At the r²SCAN level, the (130) surface plane of HgCd4Te5 (I-4) shows a specific surface energy of 0.3 J/m².